Calculations on H2* → 2 H* on silicon-terminated NiSi2(111) precovered with 7.8 chlorine atoms per square nanometre (1.15 nm² cell) with rev-vdW-DF2 (remark: a stray imaginary mode, so a lower structure may lie near; DFT didn't follow the whole path) yield a H-H distance in the transition state (breaking bond) of 0.77 Å, a magnitude of the transition state's imaginary frequency (rigid slab) of 339 cm-1, a net Bader charge on the adsorbate in the transition state of 0.01 e and a zero-point correction to the forward barrier of 0.04 eV.